Simulation summary

At the r2SCAN level, K2MgCr2O8·2H2O in #2 shows an elastic stiffness constant C11 of 94.3 GPa, an elastic stiffness constant C12 of 31.3 GPa, an elastic stiffness constant C13 of 18.1 GPa, an elastic stiffness constant C22 of 80.3 GPa, an elastic stiffness constant C23 of 22.6 GPa and an elastic stiffness constant C33 of 77.4 GPa.

At the r2SCAN level, SrZnOSe in Cmc21 shows an elastic stiffness constant C11 of 111 GPa, an elastic stiffness constant C12 of 53.5 GPa, an elastic stiffness constant C13 of 22.9 GPa, an elastic stiffness constant C22 of 82.6 GPa, an elastic stiffness constant C23 of 34.3 GPa and an elastic stiffness constant C33 of 146 GPa.

At the r2SCAN level, ScMgAuGa in #216 shows a reflectance (λ = 450 nm) of 57 %, a reflectance (λ = 550 nm) of 44 %, a reflectance (λ = 633 nm) of 50 % and a reflectance (λ = 650 nm) of 50 %.

At the r2SCAN+rVV10 level, Pd(NO3)2·2H2O in #14 shows a m_e* (DOS) of 7.6 mₑ, an effective density of states in the conduction band at 300 K of 5.2e+20 cm^-3, an energy difference between the first and second conduction bands of 0.00 eV, a hole mass of 31 mₑ, a density of states effective mass of holes of 26 mₑ and a 300 K effective density of valence-band states N_V of 3.2e+21 cm^-3.

At the r2SCAN level, BaNiAl in #198 shows a lightness (L*) of 78, an a* of -2, a CIELAB yellow-blue coordinate b* of 7 and a chroma C* of 7.

At the r2SCAN+U level, NaNp2F9 in #62 shows a net magnetization of 0.50 μ_B/atom.

According to r2SCAN, Sr4Ca3Au2 in C2/m has an average volume per atom of 39.9 A^3/atom.

At the r2SCAN+rVV10 level, BaAgAs in #109 shows a m_e* (DOS) of 0.074 mₑ, an effective density of states in the conduction band at 300 K of 5e+17 cm^-3, an energy difference between the first and second conduction bands of 1.36 eV, a hole mass of 0.63 mₑ, a density of states effective mass of holes of 2.1 mₑ and a 300 K effective density of valence-band states N_V of 7.6e+19 cm^-3.

At the r2SCAN level, BaAu2 in #191 shows an electronic density of states N(E_F) with SO coupling of 0.33 per eV per atom.

At the r2SCAN level, Wadsley–Roth Nb9O21(PO4) in #82 shows an in-plane (ab) electron effective mass of 2.6 mₑ and an electron m* (∥ c) of 0.79 mₑ.

According to r2SCAN+rVV10, Cs4CePm3S8 in #166 has a ΔE_f of -2.14 eV/atom.

According to r2SCAN, Y4SnGe2 in I-42d has an occupation n_4s per Ge atom of 1.4, a normalized first moment of the occupied Ge 4s projected density of states about E_F of -8.40 eV, an occupation n_4p per Ge atom of 3.3 and a normalized first moment of the occupied Ge 4p projected density of states about E_F of -2.14 eV.